Compound; System; Method; Remark; Binding energy of occupied level 13 (counted from the highest, with levels of like energy grouped) [eV]; Binding energy of occupied level 14 (counted from the highest, with levels of like energy grouped) [eV]; Binding energy of occupied level 15 (counted from the highest, with levels of like energy grouped) [eV]; Binding energy of occupied level 16 (counted from the highest, with levels of like energy grouped) [eV]; Binding energy of occupied level 17 (counted from the highest, with levels of like energy grouped) [eV]; Binding energy of occupied level 18 (counted from the highest, with levels of like energy grouped) [eV]
gaseous Zr(MeCp)Me; name: methyl(methylcyclopentadienyl)zirconium; G0W0@ωB97X-D3(BJ)//ωB97X-D3(BJ); not checked against measurements; 16.8; 17.8; 18.2; 20.5; 21.5; 22.5
gaseous CoCl2(SMe2); name: dichloro(dimethyl sulfide)cobalt; G0W0@ωB97X-D3(BJ)//ωB97X-D3(BJ); not checked against measurements; 12.7; 12.7; 13.0; 13.3; 13.7; 13.9